First-principles data

Compound & Space group & System & Functional & Remark & net spin magnetisation per cell [μ_B] & Highest spin moment of any atom [μ_B] \\
\hline
MgCoO2 & Pmn21 & neutral Co-on-Mg antisite, 32-atom cell & DFT-PBE & not the ground state & 27 & 2.366 \\
trigonal SnSSe & P3m1, trigonal & As_S (site 2 of 2), 1 out of 8 & DFT-HSE06 & - & 0.996 & 0.224 \\
monoclinic ordered SnS₁.₅Se₀.₅ & C2/m, monoclinic & As_S (site 2 of 3), dopant: As, 8.33% & PBE+D3(BJ) & doubtful & 0.113 & 0.029 \\
trigonal ordered GaSe₀.₇₅S₀.₂₅ & P3m1, trigonal & Pb_Ga (site 2 of 4), 1 out of 16 & PBE+D3(BJ) & doubtful: the moment doesn't fit the electron count, so bands are partly filled on this k-mesh & 0.667 & 0.091 \\